Simulation summary

Within G0W0@r2SCAN (with r2SCAN's spin-orbit coupling added), PbS (space group Pnma) is found to have a theoretical least direct gap by G0W0 with spin-orbit coupling of 1.41 eV and a theoretical excess of the least direct gap over the band gap by G0W0 with spin-orbit coupling of 0.00 eV. Within G0W0@r2SCAN (with r2SCAN's spin-orbit coupling added), Na2HfTe3 (space group C2/m) is found to have a theoretical least direct gap by G0W0 with spin-orbit coupling of 2.04 eV and a theoretical excess of the least direct gap over the band gap by G0W0 with spin-orbit coupling of 0.37 eV. Within G0W0@r2SCAN (with r2SCAN's spin-orbit coupling added), Cs3BiO (space group Cm) is found to have a theoretical least direct gap by G0W0 with spin-orbit coupling of 1.47 eV and a theoretical excess of the least direct gap over the band gap by G0W0 with spin-orbit coupling of 0.06 eV. Within G0W0@r2SCAN, βII-lithium orthovanadate is found to have a theoretical least direct gap by G0W0 with spin-orbit coupling of 7.05 eV and a theoretical excess of the least direct gap over the band gap by G0W0 with spin-orbit coupling of 0.06 eV. Within G0W0@r2SCAN (with r2SCAN's spin-orbit coupling added), Li2SbAsO4F4 (space group P-1) is found to have a theoretical least direct gap by G0W0 with spin-orbit coupling of 5.59 eV and a theoretical excess of the least direct gap over the band gap by G0W0 with spin-orbit coupling of 0.04 eV. LiAl3As2Se2 (space group P-4m2) was studied in G0W0@r2SCAN (with r2SCAN's spin-orbit coupling added), where its theoretical least direct gap by G0W0 with spin-orbit coupling equals 3.14 eV and its theoretical excess of the least direct gap over the band gap by G0W0 with spin-orbit coupling equals 0.00 eV. Within G0W0@r2SCAN (with r2SCAN's spin-orbit coupling added), dicesium disulfide (space group Immm) is found to have a theoretical least direct gap by G0W0 with spin-orbit coupling of 4.14 eV and a theoretical excess of the least direct gap over the band gap by G0W0 with spin-orbit coupling of 0.21 eV. SrBeBiH (space group P-3m1) was studied in G0W0@r2SCAN (with r2SCAN's spin-orbit coupling added), where its theoretical least direct gap by G0W0 with spin-orbit coupling equals 1.95 eV and its theoretical excess of the least direct gap over the band gap by G0W0 with spin-orbit coupling equals 1.00 eV. Within G0W0@r2SCAN (with r2SCAN's spin-orbit coupling added), PbAs2O6 (space group P2_1/m) is found to have a theoretical least direct gap by G0W0 with spin-orbit coupling of 5.47 eV and a theoretical excess of the least direct gap over the band gap by G0W0 with spin-orbit coupling of 0.17 eV. Within G0W0@r2SCAN (with r2SCAN's spin-orbit coupling added), tetraarsenic tetrasulfide (space group C2/c) is found to have a theoretical least direct gap by G0W0 with spin-orbit coupling of 3.03 eV and a theoretical excess of the least direct gap over the band gap by G0W0 with spin-orbit coupling of 0.15 eV. Within G0W0@r2SCAN (with r2SCAN's spin-orbit coupling added), Na2Ba3HgPo2Te2 (space group R-3m) is found to have a theoretical least direct gap by G0W0 with spin-orbit coupling of 2.43 eV and a theoretical excess of the least direct gap over the band gap by G0W0 with spin-orbit coupling of 0.31 eV. Within G0W0@r2SCAN (with r2SCAN's spin-orbit coupling added), HfZr3Sn4O12 (space group Pc) is found to have a theoretical least direct gap by G0W0 with spin-orbit coupling of 2.57 eV and a theoretical excess of the least direct gap over the band gap by G0W0 with spin-orbit coupling of 0.00 eV. tin disulfide (space group R-3m) was studied in G0W0@r2SCAN (with r2SCAN's spin-orbit coupling added), where its theoretical least direct gap by G0W0 with spin-orbit coupling equals 2.73 eV and its theoretical excess of the least direct gap over the band gap by G0W0 with spin-orbit coupling equals 0.25 eV. Sr13Bi6O4 (space group Cm) was studied in G0W0@r2SCAN (with r2SCAN's spin-orbit coupling added), where its theoretical least direct gap by G0W0 with spin-orbit coupling equals 1.29 eV and its theoretical excess of the least direct gap over the band gap by G0W0 with spin-orbit coupling equals 0.06 eV. Within G0W0@r2SCAN (with r2SCAN's spin-orbit coupling added), AlNbF8 (space group P-1) is found to have a theoretical least direct gap by G0W0 with spin-orbit coupling of 9.99 eV and a theoretical excess of the least direct gap over the band gap by G0W0 with spin-orbit coupling of 0.03 eV. alpha-germanium selenide was studied in G0W0@r2SCAN (with r2SCAN's spin-orbit coupling added), where its theoretical least direct gap by G0W0 with spin-orbit coupling equals 0.45 eV and its theoretical excess of the least direct gap over the band gap by G0W0 with spin-orbit coupling equals 0.00 eV. Within G0W0@r2SCAN (with r2SCAN's spin-orbit coupling added), ZnGaSbTe (space group Pmn2_1) is found to have a theoretical least direct gap by G0W0 with spin-orbit coupling of 1.35 eV and a theoretical excess of the least direct gap over the band gap by G0W0 with spin-orbit coupling of 0.00 eV. Within G0W0@r2SCAN (with r2SCAN's spin-orbit coupling added), Bi5As11O23 (space group P1) is found to have a theoretical least direct gap by G0W0 with spin-orbit coupling of 3.65 eV and a theoretical excess of the least direct gap over the band gap by G0W0 with spin-orbit coupling of 0.03 eV. Within G0W0@r2SCAN (with r2SCAN's spin-orbit coupling added), Se6S (space group C2) is found to have a theoretical least direct gap by G0W0 with spin-orbit coupling of 2.26 eV and a theoretical excess of the least direct gap over the band gap by G0W0 with spin-orbit coupling of 0.06 eV. Within G0W0@r2SCAN (with r2SCAN's spin-orbit coupling added), Zn2InSbTe2 (space group Imm2) is found to have a theoretical least direct gap by G0W0 with spin-orbit coupling of 1.33 eV and a theoretical excess of the least direct gap over the band gap by G0W0 with spin-orbit coupling of 0.00 eV. Within G0W0@r2SCAN (with r2SCAN's spin-orbit coupling added), AsSe2 (space group C2/m) is found to have a theoretical least direct gap by G0W0 with spin-orbit coupling of 1.13 eV and a theoretical excess of the least direct gap over the band gap by G0W0 with spin-orbit coupling of 0.07 eV. Within G0W0@r2SCAN (with r2SCAN's spin-orbit coupling added), K6Pd3Br4Cl8 (space group Amm2) is found to have a theoretical least direct gap by G0W0 with spin-orbit coupling of 3.73 eV and a theoretical excess of the least direct gap over the band gap by G0W0 with spin-orbit coupling of 0.00 eV. Ca7Cd4Sb4Te5 (space group P-3m1) was studied in G0W0@r2SCAN (with r2SCAN's spin-orbit coupling added), where its theoretical least direct gap by G0W0 with spin-orbit coupling equals 1.45 eV and its theoretical excess of the least direct gap over the band gap by G0W0 with spin-orbit coupling equals 0.00 eV. half-Heusler ScNiSb (space group F-43m) was studied in G0W0@r2SCAN (with r2SCAN's spin-orbit coupling added), where its theoretical least direct gap by G0W0 with spin-orbit coupling equals 1.63 eV and its theoretical excess of the least direct gap over the band gap by G0W0 with spin-orbit coupling equals 0.92 eV. Within G0W0@r2SCAN (with r2SCAN's spin-orbit coupling added), InAl2As3 (space group Pmn21) is found to have a theoretical least direct gap by G0W0 with spin-orbit coupling of 1.23 eV and a theoretical excess of the least direct gap over the band gap by G0W0 with spin-orbit coupling of 0.00 eV. bismuth orthosilicate (space group I-43d) was studied in G0W0@r2SCAN (with r2SCAN's spin-orbit coupling added), where its theoretical least direct gap by G0W0 with spin-orbit coupling equals 5.62 eV and its theoretical excess of the least direct gap over the band gap by G0W0 with spin-orbit coupling equals 0.07 eV. Within G0W0@r2SCAN (with r2SCAN's spin-orbit coupling added), Ba2PdS2F2 (space group Cmcm) is found to have a theoretical least direct gap by G0W0 with spin-orbit coupling of 1.99 eV and a theoretical excess of the least direct gap over the band gap by G0W0 with spin-orbit coupling of 0.08 eV. Hg2CdZnSeS3 (space group Cm) was studied in G0W0@r2SCAN (with r2SCAN's spin-orbit coupling added), where its theoretical least direct gap by G0W0 with spin-orbit coupling equals 1.21 eV and its theoretical excess of the least direct gap over the band gap by G0W0 with spin-orbit coupling equals 0.00 eV. Within G0W0@r2SCAN (with r2SCAN's spin-orbit coupling added), IrSiSe (space group P21/c) is found to have a theoretical least direct gap by G0W0 with spin-orbit coupling of 1.69 eV and a theoretical excess of the least direct gap over the band gap by G0W0 with spin-orbit coupling of 0.14 eV. SrCa2Cd2S5 (space group R3m) was studied in G0W0@r2SCAN (with r2SCAN's spin-orbit coupling added), where its theoretical least direct gap by G0W0 with spin-orbit coupling equals 3.88 eV and its theoretical excess of the least direct gap over the band gap by G0W0 with spin-orbit coupling equals 0.00 eV. CdZnTe2 (space group P-4m2) was studied in G0W0@r2SCAN (with r2SCAN's spin-orbit coupling added), where its theoretical least direct gap by G0W0 with spin-orbit coupling equals 1.80 eV and its theoretical excess of the least direct gap over the band gap by G0W0 with spin-orbit coupling equals 0.00 eV. Within G0W0@r2SCAN (with r2SCAN's spin-orbit coupling added), B4As3S4 (space group P-3) is found to have a theoretical least direct gap by G0W0 with spin-orbit coupling of 1.85 eV and a theoretical excess of the least direct gap over the band gap by G0W0 with spin-orbit coupling of 0.09 eV.